With PET-OMat-S (machine-learned potential), we obtain for Co2Pd3Pt4 intermetallic (space group C2/m, no. 12) (remark: without LO-TO splitting) a highest-frequency Γ mode without LO–TO splitting of 208 cm-1.
With r2SCAN, we obtain for Ir2CoNiAl4 intermetallic (space group P4/mmm, no. 123) a calculated Eg of 0.00 eV.